Simulation summary

Q: What does LDA give for cobalt(III) selenide (R3̄c)?
A: The V/N is 15 A^3/atom.

Task: estimate the PBEsol result for Y₂ScIn₃Se₆ (C2/m).
Answer: V/N 26 A^3/atom